{"compound": "cadmium manganese telluride (CdMnTe2)", "space_group": "P-3m1, trigonal", "method": "DFT-PBE", "remark": "not the ground state", "DOS near E_F (about ±0.2 eV) [states/eV per atom]": 0.307, "mean magnitude of the group velocity on the Fermi surface [10⁵ m/s]": 3.630, "DOS spin polarization near E_F [%]": 12.17, "maximum atom-resolved spin moment [Bohr magnetons]": 4.207}
{"compound": "TiAl", "space_group": "P-6m2", "system": "(11-20) surface, 7.1 Å film", "method": "DFT-PBEsol", "DOS near E_F (about ±0.2 eV) [states/eV per atom]": 0.910}
{"compound": "L21 AlFeCo2", "method": "DFT-PBE", "remark": "doubtful", "DOS near E_F (about ±0.2 eV) [states/eV per atom]": 0.271, "DOS spin polarization near E_F [%]": 53.46}
{"compound": "Nb2CSb MAX phase", "space_group": "P63/mmc", "method": "DFT-PBEsol", "DOS near E_F (about ±0.2 eV) [states/eV per atom]": 0.558}
{"compound": "corundum-type Ti2O3", "space_group": "R-3c", "system": "(10-11) surface, 8.3 Å film", "method": "PBE+U", "DOS near E_F (about ±0.2 eV) [states/eV per atom]": 0.268}
{"compound": "B32 CdLi(111) surface", "system": "11.6 Å thick", "method": "WC", "DOS near E_F (about ±0.2 eV) [states/eV per atom]": 0.405}
{"compound": "ordered CoGa0.5Al0.5(110) surface", "space_group": "P4/mmm, tetragonal", "system": "10.1 Å thick", "method": "DFT (LDA)", "DOS near E_F (about ±0.2 eV) [states/eV per atom]": 0.661}
{"compound": "hafnium tungsten oxide (HfWO4)", "space_group": "Cmmm, orthorhombic", "system": "(010)-oriented surface, 10.5 Å thick", "method": "DFT-PBE", "DOS near E_F (about ±0.2 eV) [states/eV per atom]": 0.699}
{"compound": "iron silicide (FeSi2)", "space_group": "Fm-3m, cubic", "system": "(111)-oriented surface, 15.6 Å thick", "method": "WC", "DOS near E_F (about ±0.2 eV) [states/eV per atom]": 0.864, "maximum atom-resolved spin moment [Bohr magnetons]": 0.000}
{"compound": "C49 ZrSi2", "method": "DFT (LDA)", "DOS near E_F (about ±0.2 eV) [states/eV per atom]": 0.238}
{"compound": "YP", "space_group": "Fm-3m", "system": "(001) surface, 16.8 Å film", "method": "rev-vdW-DF2", "DOS near E_F (about ±0.2 eV) [states/eV per atom]": 0.092}
{"compound": "rocksalt ZrN(001) surface", "space_group": "Fm-3m, cubic", "system": "15.9 Å thick", "method": "DFT-PBEsol", "DOS near E_F (about ±0.2 eV) [states/eV per atom]": 0.326}
{"compound": "palladium platinum germanide (Pd5PtGe3)", "space_group": "Amm2, orthorhombic", "method": "DFT-PBEsol", "DOS near E_F (about ±0.2 eV) [states/eV per atom]": 0.237}
{"compound": "hafnium platinum silicide (HfPtSi2)", "space_group": "Pmc2_1, orthorhombic", "system": "(010)-oriented surface, 13.6 Å thick", "method": "DFT-r2SCAN", "DOS near E_F (about ±0.2 eV) [states/eV per atom]": 0.498}
{"compound": "BeNi", "system": "(110) film, about 11 Å thick, with Zn for the outermost Be", "method": "PBE+SOC", "DOS near E_F (about ±0.2 eV) [states/eV per atom]": 0.305}
{"compound": "Ru3Cu intermetallic", "space_group": "P-6m2, hexagonal", "method": "DFT-PBE", "DOS near E_F (about ±0.2 eV) [states/eV per atom]": 0.754, "mean magnitude of the group velocity on the Fermi surface [10⁵ m/s]": 4.990, "Voigt–Reuss–Hill shear modulus [GPa]": 124.5, "VRH Young's modulus [GPa]": 319.9, "c11 [GPa]": 483.1, "c12 [GPa]": 158.2}
{"compound": "D022 Al3Ti", "space_group": "I4/mmm, tetragonal", "method": "DFT-PBE", "DOS near E_F (about ±0.2 eV) [states/eV per atom]": 0.436, "mean magnitude of the group velocity on the Fermi surface [10⁵ m/s]": 4.610}
{"compound": "ordered In0.5Ga0.5Bi(001) surface", "space_group": "P4_2/nmc, tetragonal", "system": "14.8 Å thick", "method": "rSCAN", "remark": "doubtful", "DOS near E_F (about ±0.2 eV) [states/eV per atom]": 0.319}
{"compound": "TiHf2CN2(010) surface", "space_group": "Imm2, orthorhombic", "system": "4.5 Å thick", "method": "DFT-r2SCAN", "DOS near E_F (about ±0.2 eV) [states/eV per atom]": 0.449}
{"compound": "AuZn", "space_group": "P63/mmc", "system": "(10-10) surface, 13.6 Å film", "method": "RPBE", "DOS near E_F (about ±0.2 eV) [states/eV per atom]": 0.287}
{"compound": "tantalum telluride (TaTe2)", "space_group": "R-3m, rhombohedral", "system": "free-standing 2D crystal, 3L", "method": "DFT (LDA)", "DOS near E_F (about ±0.2 eV) [states/eV per atom]": 0.641}
{"compound": "Au3Cu intermetallic", "system": "film, in (111) orientation,, around 9 angstroms thick, outermost gold swapped out for magnesium", "method": "DFT-PBEsol", "remark": "doubtful", "DOS near E_F (about ±0.2 eV) [states/eV per atom]": 0.394}
{"compound": "gold tin antimonide (AuSn2Sb2)", "space_group": "Aea2, orthorhombic", "system": "(100)-oriented surface, 13.1 Å thick", "method": "DFT-PBEsol", "DOS near E_F (about ±0.2 eV) [states/eV per atom]": 0.357}
{"compound": "fluorite-type CuAl2(110) surface", "system": "8.1 Å thick", "method": "PBEsol+D3(BJ)", "DOS near E_F (about ±0.2 eV) [states/eV per atom]": 0.475}